{"formula": "bare Ta(110)", "case": "ordered monolayer of the thiol C7H8S (R-SH → RS* + ½ H2, R = benzyl), 5.21 molecules per nm², 2 per cell", "xc": "rev-vdW-DF2", "remark": "this kind of calculation missed its lab check; such changes were mostly too negative", "ΔWF upon coating [eV]": -2.13}